DFT results

When SrCaRuH6 (F-43m) is calculated with DFT (LDA) (remark: doubtful), the orientationally averaged effective hole mass (harmonic average) is 9.177 m_e.
We ran DFT (LDA) on CsKCd₂SPo₂ (#8) and found that its formation energy is -0.73 eV atom⁻¹.
When Al₄NP₂Bi (#25) (in the Ga₄NP₂Bi lattice) is calculated with r²SCAN+rVV10, the density of states within about 0.2 eV of the Fermi energy is 0.261 states/eV per atom.
We ran DSH on K₂Li₂PtO₄ (#12) ([001] axis strained uniaxially by -0.5%) and found that its calculated bandgap is 4.80 eV.
When Y₂NiZnSi₂ (#25) (at 2.5 GPa) is calculated with hybrid DFT (HSE06), the density of states within about 0.2 eV of the Fermi energy is 0.406 states/eV per atom.
When PbCd₃Se₂S₂ (#5) ([001]–[010] shear strain: +4.5%) is calculated with DFT (r2SCAN) (remark: without LO-TO splitting), the highest Γ-point phonon frequency is 286 cm⁻¹.
When Mg₅S₄Se (#139) is calculated with PET-OMAD-S (machine-learned potential), the shear modulus (VRH average) is 49.51 GPa, the Hill-averaged Young's modulus is 120.4 GPa, the elastic modulus C11 is 135.8 GPa, the elastic modulus C12 is 38.12 GPa, the elastic modulus C13 is 37.15 GPa and the elastic modulus C33 is 138.9 GPa.
When HfAgZn (#129) is calculated with vdW-DF-cx, the calculated bandgap is 0.00 eV.
When Ba4PBiO (I4mm) is calculated with DFT (r2SCAN) (remark: without LO-TO splitting), the highest Γ-point phonon frequency is 281 cm⁻¹.
When Cd₃Zn₂STe₄ (#8) (-1.2% biaxial strain parallel to (010)) is calculated with PET-MAD-S 1.6 (machine-learned potential), the softest optical mode frequency at q = 0 (negative if unstable) is 28.87 cm⁻¹.
We ran DFT (PBEsol) on Cs₂CaTe₂ (#72) and found that its compression modulus is 14 GPa.
When Ba₆SnS₈ (#225) is calculated with DFT (PBEsol) (remark: without LO-TO splitting), the highest Γ-point phonon frequency is 239 cm⁻¹.